Hg2USe2 (C2/m)
functional: r2SCAN+rVV10
small-sphere absorption in water over the 400–700 nm range: 11 μm²/μm³
small-sphere absorption in water over the 700–1350 nm range: 5.0 μm²/μm³